amorphous In-Zn oxide (In:Zn = 5:1), In atom (bonded to 5 O; 3.88 Å from the defect) at an O vacancy (charge 0; the missing O was bonded to 3 In; nearest metals In at 1.5 Å, In at 1.9 Å, In at 2.7 Å, In at 2.8 Å and Zn at 2.9 Å) by LAK on r²SCAN geometries (remark: such values missed their lab check, which had only other elements; a learned potential made the glass) -> C_Q(¹¹⁵In) 195 MHz
In-Ga-O in the amorphous phase (In:Ga at. ratio 2:1), In atom (bonded to 5 O at 2.04 to 2.19 Å), no defects, quench #6 by DFT-r2SCAN (remark: such values missed their lab check, which had only other elements; a learned potential made the glass) -> C_Q(¹¹⁵In) -228 MHz, quadrupole asymmetry parameter η 0.71
In-Zn-O in the amorphous phase (In:Zn at. ratio 2:1), In atom (bonded to 5 O and 1 H; to 6 O without the defect; 1.90 Å from the defect) at an O vacancy with one H 3.8 Å away (charge -1; as H on metal; the missing O was bonded to 3 In and 1 Zn; the metals nearest to the vacant site are Zn at 1.8 Å, In at 1.8 Å, In at 2.2 Å, Zn at 2.9 Å and In at 3.2 Å) by HSE06 on r²SCAN geometries (remark: such values missed their lab check, which had only other elements; a learned potential made the glass; it may ionize in a larger cell; metals trap two of the electrons, and in HSE06 such forms are almost never as stable as charge +1) -> C_Q(¹¹⁵In) 130 MHz
non-crystalline In–Ga–Zn oxide with [In]:[Ga]:[Zn] = 3:2:1, In atom (bonded to 5 O; to 6 O without the defect; 2.40 Å from the defect) at an O vacancy holding one H (charge -1; as H on metal; the missing O was bonded to 1 In, 1 Ga and 2 Zn; nearest metals Ga at 1.8 Å, Zn at 2.1 Å, In at 2.4 Å, Zn at 2.7 Å and Ga at 3.2 Å) by HSE06 on r²SCAN geometries (remark: such values missed their lab check, which had only other elements; a learned potential made the glass; it may ionize in a larger cell; metals trap two of the electrons, and in HSE06 such forms are almost never as stable as charge +1) -> C_Q(¹¹⁵In) -218 MHz
amorphous In-Ga-Zn oxide (In:Ga:Zn = 2:3:1), In atom (bonded to 6 O; 3.82 Å from the defect) at interstitial H (charge -1; as a hydroxyl; nearest metals Zn at 2.4 Å, Ga at 2.6 Å, In at 2.7 Å, In at 2.8 Å and Ga at 3.0 Å) by HSE06 on r²SCAN geometries (remark: such values missed their lab check, which had only other elements; a learned potential made the glass; it may ionize in a larger cell; metals trap two of the electrons, and in HSE06 such forms are almost never as stable as charge +1) -> C_Q(¹¹⁵In) -94 MHz
non-crystalline In–Ga–Zn oxide with [In]:[Ga]:[Zn] = 4:1:1, In atom (bonded to 5 O; to 4 O without the defect; 3.86 Å from the defect) at an O vacancy (charge 0; the missing O was bonded to 4 In; nearest metals In at 1.8 Å, In at 2.0 Å, In at 2.4 Å, In at 2.7 Å and In at 3.6 Å) by LAK on r²SCAN geometries (remark: such values missed their lab check, which had only other elements; a learned potential made the glass; it may ionize in a larger cell) -> C_Q(¹¹⁵In) 165 MHz
amorphous In-Ga-Zn oxide (In:Ga:Zn = 10:1:1), In atom (bonded to 4 O; to 5 O without the defect; 2.76 Å from the defect) at interstitial H (charge +1; as a hydroxyl; nearest metals In at 2.6 Å, In at 2.6 Å, Zn at 2.7 Å, In at 2.8 Å and In at 3.3 Å) by LAK on r²SCAN geometries (remark: such values missed their lab check, which had only other elements; a learned potential made the glass) -> C_Q(¹¹⁵In) -265 MHz
amorphous-phase In2O3, In atom (bonded to 5 O; to 6 O without the defect; 2.82 Å from the defect) at an O vacancy (charge 0; the missing O was bonded to 4 In; nearest metals In at 1.9 Å, In at 2.1 Å, In at 2.3 Å, In at 2.8 Å and In at 3.9 Å) by HSE06 on r²SCAN geometries (remark: such values missed their lab check, which had only other elements; a learned potential made the glass; the structure isn't a minimum in HSE06; it may ionize in a larger cell) -> C_Q(¹¹⁵In) 311 MHz
non-crystalline In–Ga–Zn oxide with [In]:[Ga]:[Zn] = 3:1:1, In atom (bonded to 6 O; 3.96 Å from the defect) at interstitial H (charge +1; as a hydroxyl; nearest metals Ga at 2.4 Å, In at 2.6 Å, Ga at 2.6 Å, In at 2.9 Å and In at 2.9 Å) by LAK on r²SCAN geometries (remark: such values missed their lab check, which had only other elements; a learned potential made the glass; the sign means little, as η is near 1) -> C_Q(¹¹⁵In) -221 MHz
In-Ga-O in the amorphous phase (In:Ga at. ratio 3:1), In atom (bonded to 5 O; 3.42 Å from the defect) at interstitial H (charge +1; as a hydroxyl; nearest metals In at 2.7 Å, In at 2.7 Å, In at 2.8 Å, In at 2.9 Å and In at 3.0 Å) by HSE06 on r²SCAN geometries (remark: such values missed their lab check, which had only other elements; a learned potential made the glass; includes a lasting rearrangement of the glass; the sign means little, as η is near 1) -> C_Q(¹¹⁵In) -150 MHz
amorphous In-Zn oxide (In:Zn = 1:2), In atom (bonded to 5 O; to 6 O without the defect; 2.75 Å from the defect) at an O vacancy holding two H (charge +2; as one H on metal and a hydroxyl; the missing O was bonded to 2 In and 2 Zn; nearest metals In at 2.1 Å, Zn at 2.1 Å, Zn at 2.4 Å, In at 2.8 Å and Zn at 3.0 Å) by HSE06 on r²SCAN geometries (remark: such values missed their lab check, which had only other elements; a learned potential made the glass; the sign means little, as η is near 1) -> C_Q(¹¹⁵In) -193 MHz